am-InGaZnO4, Zn atom (bonded to 4 O; 3.93 Å from the defect) at an O vacancy holding one H (charge +1; as H on metal; the missing O was bonded to 1 Ga and 3 Zn; nearest metals Zn at 1.8 Å, Zn at 1.9 Å, Zn at 2.6 Å, Ga at 3.0 Å and In at 3.4 Å); DFT (r2SCAN) (remark: not checked against measurements; a learned potential made the glass; without the cell's charged background, about 0.2 eV higher per unit of positive charge; with the core hole its sign may differ); initial-state Zn 1s binding-energy shift (relative to its element's mean in the defect-free film) -0.53 eV; initial-state Zn 1s binding-energy shift (relative to the same atom without the defect) -0.22 eV